Computed values

threefold-coordinated oxygen vacancy adjacent to Ta and La in HfO₂ at Δμ(O) = −2 eV by r2SCAN (Freysoldt) => trap depth of the first electron 1.78 eV, E_opt of the first trapped electron 2.97 eV, U value of the defect 0.428 eV, E_b 1.36 eV